Computed values

Formula & Symmetry & Case & Method & Remark & Formation enthalpy [eV] \\
\hline
Y3Sc2GaN6 & P3m1, No. 156 & neutral Ga antisite on the Sc site (site 1 of 2), 36-atom cell, from the pure elements & LDA & doubtful: it includes the strain energy of another functional's geometry & 4.62 \\